Task: estimate the r2SCAN meta-GGA result for a Ga atom (bonded to 5 O; 2.74 Å from the defect) at an O vacancy holding one H (charge +1; as H on metal; the missing O was bonded to 3 In and 1 Zn; nearest metals In at 2.1 Å, In at 2.1 Å, In at 2.5 Å, Zn at 2.7 Å and Ga at 3.1 Å) in a-InGaZnO<sub>4</sub> cooled at a rate of 3 × 10¹² K/s (remark: not checked against measurements; a learned potential made the glass; without the cell's charged background, about 0.2 eV higher per unit of positive charge; with the core hole its sign may differ).
Answer: initial-state Ga 1s core-level shift (CLS) from the mean Ga binding energy in the defect-free film 0.08 eV and Ga 1s binding energy shift without final-state effects, relative to the same atom in the absence of the defect 0.07 eV

Q: What does r2SCAN meta-GGA give for a Ga atom (neighbours O at 1.88, 1.94, 1.97 and 1.98 Å; H at 1.68 Å; nearest metal Ga at 2.81 Å; 1.68 Å from the defect) at interstitial H (charge -1; as H on metal; nearest metals Ga at 1.7 Å, Ga at 2.0 Å, Ga at 2.5 Å, Zn at 2.9 Å and Ga at 3.1 Å) in amorphous Ga-Zn oxide (Ga:Zn = 5:1) (remark: not checked against measurements; a learned potential made the glass; usually not the lowest form at this charge; without the cell's charged background, about 0.2 eV higher per unit of positive charge; with the core hole its sign may differ)?
A: The initial-state Ga 1s core-level shift (CLS) from the mean Ga binding energy in the defect-free film is -0.11 eV and the Ga 1s binding energy shift without final-state effects, relative to the same atom in the absence of the defect is -0.40 eV.

Task: estimate the r2SCAN meta-GGA result for a Ga atom (bonded to 4 O; 2.86 Å from the defect) at an O vacancy holding two H (charge 0; as two H on metals; the missing O was bonded to 3 Ga; nearest metals Ga at 1.7 Å, Ga at 1.9 Å, Ga at 2.1 Å, Ga at 2.9 Å and Ga at 3.2 Å) in amorphous Ga<sub>2</sub>O<sub>3</sub> (remark: not checked against measurements; a learned potential made the glass; with the core hole its sign may differ).
Answer: initial-state Ga 1s core-level shift (CLS) from the mean Ga binding energy in the defect-free film 0.36 eV and Ga 1s binding energy shift without final-state effects, relative to the same atom in the absence of the defect -0.10 eV

Task: estimate the r2SCAN meta-GGA result for a Ga atom (bonded to 4 O; 3.70 Å from the defect) at an O vacancy (charge 0; the missing O was bonded to 1 In and 2 Ga; nearest metals In at 1.5 Å, Ga at 1.8 Å, Ga at 2.5 Å, Ga at 3.4 Å and Ga at 3.7 Å) in amorphous In-Ga oxide (In:Ga = 1:5) (remark: not checked against measurements; a learned potential made the glass; with the core hole its sign may differ).
Answer: initial-state Ga 1s core-level shift (CLS) from the mean Ga binding energy in the defect-free film 0.29 eV and Ga 1s binding energy shift without final-state effects, relative to the same atom in the absence of the defect 0.08 eV